DFT results

Task: estimate the r2SCAN+rVV10 result for Sr5Cr5O14 in R-3m.
Answer: shear modulus 72 GPa and Young's modulus 183 GPa